Simulation summary

- SiHOC(CF3)(CHC(CF3)(O)) adsorbed on Ru(0001): rev-vdW-DF2 d_min(O–Ru), adsorbate O to surface Ru 2.18 Å, d_min(C–Ru), adsorbate C to surface Ru 2.11 Å, d_min(Si–Ru), adsorbate Si to surface Ru 2.33 Å, r_max(O–C), adsorbate-internal bonds 1.40 Å, r_max(C–C), adsorbate-internal bonds 1.53 Å, intra-adsorbate O–Si bond length 1.68 Å